Calculated properties

thermal ALD of Ir on Ir(111) using CpIr(C2H4)2 and N$_{2}$O, doses: 10 Pa for 2 s then 100 Pa for 10 s, with 5 s purges by a mean-field microkinetic model on optB88-vdW//rev-vdW-DF2 (worse than guessing on published processes) (remark: this model missed its lab check; the model has no sink for the precursor's carbon, so any that stays limits growth; self-limited growth; the outcome rests on a by-product's vapour pressure, which is very unsure) => net growth per cycle of iridium at a deposition temperature of 400 °C 0.72 atoms/nm²